Within HISS, the (11-20) surface of CaCdPH in P63mc (10.5 Å film) is found to have a computed band-gap energy of 2.4 eV.